* 180° domain wall on (010) in polar orthorhombic (Pca21) HfO2, with the tetragonal pattern reversed and the polar layers shifted by half a cell, at +2% biaxial strain across the polar axis: HSE06 on r²SCAN+rVV10 geometries (remark: not checked against measurements) computed bandgap energy (of a single domain, on the supercell's k-mesh) 6.11 eV, computed bandgap energy (with the walls, on the supercell's k-mesh) 5.63 eV, ΔE_VBM relative to a single domain 0.24 eV, conduction band edge relative to a single domain's -0.23 eV